{"formula": "a-InGaZnO₄ (cooling rate 3 K/ps)", "case": "Zn atom (neighbours O at 1.91, 1.96 and 2.00 Å; H at 1.64 Å; nearest metal Zn at 2.56 Å; 1.64 Å from the defect) at interstitial H (charge -1; as H on metal; nearest metals Zn at 1.6 Å, Zn at 1.8 Å, Ga at 2.8 Å, Ga at 3.0 Å and In at 3.1 Å)", "xc": "LAK ΔSCF on r2SCAN geometries", "remark": "not checked against measurements; a learned potential made the glass; usually not the lowest form at this charge; without the cell's charged background, about 0.2 eV higher per unit of positive charge", "Zn 2p binding energy relative to the average for zinc in the defect-free film [eV]": 0.06}